Computed values

uncovered (111) face of iridium, band of the antisymmetric deformation of CH3 bonded to C (4 modes per cell) at the reacting site before the step ZnEt* → Zn* + Et* (earlier: ZnEt2 dissociates at its bond to Et), 1.0 nm² per periodic cell by r2SCAN+rVV10 (remark: such values missed their lab check in r2SCAN+rVV10; noisy force constants) → harmonic wavenumber of the lowest mode in the band 1438 cm^-1, harmonic frequency ω of the band's highest-frequency mode 1478 cm^-1
bare Cu(110), band of the umbrella of CH3 bonded to N (mixed with the antisymmetric deformation of CH3 bonded to Si; 2 modes per cell) at the reacting site after the step SiMe3(NMe2) → SiMe3* + NMe2*, 1.1 nm² cell by r2SCAN+rVV10 (remark: such values missed their lab check in r2SCAN+rVV10; the product may have lower forms) → harmonic wavenumber of the lowest mode in the band 1403 cm^-1, harmonic frequency ω of the band's highest-frequency mode 1426 cm^-1
(101) surface of α-cristobalite SiO2 with 4.9 Q³ silanols/nm², band of the bend of CH bonded to two C and Hf (mixed with the C-C stretch of CH bonded to two C and Hf; the 4th highest in wavenumber of 6 such; 4 modes per cell) at the reacting site after the step O-H* + HfCp2Me2 → O-Hf(C5H5)2Me* + CH4, 1.6 nm² per periodic cell by r2SCAN+rVV10 (remark: such values missed their lab check in r2SCAN+rVV10; the product may have lower forms) → harmonic wavenumber of the lowest mode in the band 1030 cm^-1, harmonic frequency ω of the band's highest-frequency mode 1040 cm^-1
hydroxylated monoclinic HfO2(-111), with 2.3 terminal OH and 2.3 bridging OH per nm², band of the antisymmetric Si-C stretch of CH3 bonded to Si (mixed with the rock of CH3 bonded to Si; 2 modes per cell) at the reacting site after the step O-H* + SiMe3Cl → O-SiMe3* + HCl, 1.3 nm² cell by r2SCAN+rVV10 (remark: such values missed their lab check in r2SCAN+rVV10; the product may have lower forms) → harmonic wavenumber of the lowest mode in the band 676 cm^-1, harmonic frequency ω of the band's highest-frequency mode 691 cm^-1
β-Si3N4(0001) functionalized with NH2 at 6.0/nm² and NH at 6.0/nm², band of the rock of CH3 bonded to N (mixed with the antisymmetric N-C stretch of CH3 bonded to N; the lower in wavenumber of 2 such; 10 modes per cell) at the reacting site after the step N-H* + Hf(NMe2)4 → N-Hf(NMe2)3* + HNMe2, 1.5 nm² per periodic cell by r2SCAN+rVV10 (remark: such values missed their lab check in r2SCAN+rVV10; the product may have lower forms) → harmonic wavenumber of the lowest mode in the band 1068 cm^-1, harmonic frequency ω of the band's highest-frequency mode 1156 cm^-1, harmonic wavenumber for polarization perpendicular to the surface 1131 cm^-1, harmonic wavenumber for an electric field parallel to the surface 1119 cm^-1
Si0.5Ge0.5(100)-(2×1), with one H on each dimer atom, band of the symmetric C-H stretch of CH3 bonded to N (2 modes per cell) at the reacting site after the step Si-H* + Hf(NEtMe)4 → Si-Hf(NEtMe)3* + HNEtMe, 1.2 nm² cell by r2SCAN+rVV10 (remark: one random arrangement of the alloy; the product may have lower forms) → harmonic wavenumber of the lowest mode in the band 2912 cm^-1, harmonic frequency ω of the band's highest-frequency mode 2933 cm^-1, harmonic wavenumber for polarization perpendicular to the surface 2913 cm^-1, harmonic wavenumber for an electric field parallel to the surface 2927 cm^-1
uncovered (110) face of tungsten, band of the antisymmetric Mo-F stretch of F bonded to Mo and W (mixed with the W-F stretch of F bonded to Mo and W; 2 modes per cell) at the reacting site after the step MoF6 → MoF5* + F*, 1.1 nm² per periodic cell by r2SCAN+rVV10 (remark: such values missed their lab check in r2SCAN+rVV10; the product may have lower forms) → harmonic wavenumber of the lowest mode in the band 477 cm^-1, harmonic frequency ω of the band's highest-frequency mode 504 cm^-1
otherwise H-terminated Si(110), band of the rock of CH3 bonded to Ge (2 modes per cell) at the reacting site before the step CH3* + H* → CH4(g) (at two bonded surface atoms (Ge-CH3 and Ge-H)), 1.3 nm² per periodic cell by r2SCAN+rVV10 → harmonic wavenumber of the lowest mode in the band 775 cm^-1, harmonic frequency ω of the band's highest-frequency mode 797 cm^-1
NH-terminated TiN(111), with NH occupying all the next-layer N sites, band of the bend of NH bonded to three Ti (mixed with the symmetric Ti-N stretch of NH bonded to three Ti; Ti-N stretch of NH bonded to three Ti; the 2nd highest in wavenumber of 3 such; 10 modes per cell), 0.9 nm² per periodic cell by r2SCAN+rVV10 (remark: such values missed their lab check in r2SCAN+rVV10; an idealized termination; less sure, as it couples to atoms that were held) → harmonic wavenumber of the lowest mode in the band 620 cm^-1, harmonic frequency ω of the band's highest-frequency mode 647 cm^-1
H-terminated Ge(100)-(2×1) (one H per dimer atom), band of the antisymmetric deformation of CH3 bonded to C (2 modes per cell) at the reacting site after the step Ge-H* + Hf(NEtMe)4 → Ge-NEtMe* + HfH(NEtMe)3, 1.3 nm² per periodic cell by r2SCAN+rVV10 (remark: the product may have lower forms) → harmonic wavenumber of the lowest mode in the band 1475 cm^-1, harmonic frequency ω of the band's highest-frequency mode 1492 cm^-1
amorphous InGaZnO4 with 6.9 OH per nm², band of the Ga-O stretch of OH bonded to Ga (2 modes per cell) at the reacting site after the step O-GaMe2* + H2O → O-GaMe(OH)* + CH4 (earlier: GaMe3 binds at O-H and loses Me as CH4), 1.2 nm² cell by r2SCAN+rVV10 (remark: such values missed their lab check in r2SCAN+rVV10; one small patch, and a learned potential made the glass; the product may have lower forms) → harmonic wavenumber of the lowest mode in the band 621 cm^-1, harmonic frequency ω of the band's highest-frequency mode 632 cm^-1
uncovered (110) face of molybdenum, band of the umbrella of CH3 bonded to Mo and Si (mixed with the antisymmetric deformation of CH3 bonded to Mo and Si; 3 modes per cell) at the reacting site after the step SiHMe3 → SiMe3* + H*, 1.1 nm² per periodic cell by r2SCAN+rVV10 (remark: such values missed their lab check in r2SCAN+rVV10; the product may have lower forms) → harmonic wavenumber of the lowest mode in the band 1310 cm^-1, harmonic frequency ω of the band's highest-frequency mode 1343 cm^-1
(0001)-oriented α-Al2O3 with a hydroxylated surface (15.3 bridging OH sites/nm²), band of the antisymmetric Si-C stretch of CH3 bonded to Si (mixed with the Al-O stretch of OH bonded to two Al; rock of CH3 bonded to Si; 2 modes per cell) at the reacting site after the step O-H* + SiMe3(NMe2) → O-SiMe3* + HNMe2, 1.4 nm² per periodic cell by r2SCAN+rVV10 (remark: such values missed their lab check in r2SCAN+rVV10; the product may have lower forms) → harmonic wavenumber of the lowest mode in the band 655 cm^-1, harmonic frequency ω of the band's highest-frequency mode 670 cm^-1
hydroxylated (10-10)-oriented wurtzite ZnO surface with 3.0 × 10¹⁴ terminal OH, 3.0 × 10¹⁴ bridging OH and 3.0 × 10¹⁴ H2O per cm², band of the Zn-O stretch of OH2 bonded to Zn (mixed with the antisymmetric Zn-O stretch of OH bonded to three Zn; 4 modes per cell), 1.3 nm² per periodic cell by r2SCAN+rVV10 (remark: such values missed their lab check in r2SCAN+rVV10) → harmonic wavenumber of the lowest mode in the band 388 cm^-1, harmonic frequency ω of the band's highest-frequency mode 393 cm^-1
uncovered (0001) face of ruthenium, band of the bend of CH bonded to two C and O (2 modes per cell) at the reacting site after the step AlMe2(OiPr) → AlMe(OiPr)* + Me*, 1.0 nm² per periodic cell by r2SCAN+rVV10 (remark: such values missed their lab check in r2SCAN+rVV10; the product may have lower forms) → harmonic wavenumber of the lowest mode in the band 1338 cm^-1, harmonic frequency ω of the band's highest-frequency mode 1345 cm^-1
uncovered (111) face of rhodium, band of the bend of CH bonded to two C and Rh (the 5th highest in wavenumber of 6 such; 2 modes per cell) at the reacting site after the step RuCp2 → Ru(C5H5)* + C5H5*, 1.0 nm² per periodic cell by r2SCAN+rVV10 (remark: such values missed their lab check in r2SCAN+rVV10; the product may have lower forms) → harmonic wavenumber of the lowest mode in the band 888 cm^-1, harmonic frequency ω of the band's highest-frequency mode 893 cm^-1
4H-SiC(0001) with one Si–OH bond at every outermost Si atom, band of the rock of CH3 bonded to N (mixed with the antisymmetric N-C stretch of CH3 bonded to N; the lower in wavenumber of 2 such; 9 modes per cell) at the reacting site after the step O-H* + Hf(NMe2)4 → O-Hf(NMe2)3* + HNMe2, 1.0 nm² per periodic cell by r2SCAN+rVV10 (remark: an idealized termination; the product may have lower forms) → harmonic wavenumber of the lowest mode in the band 1069 cm^-1, harmonic frequency ω of the band's highest-frequency mode 1151 cm^-1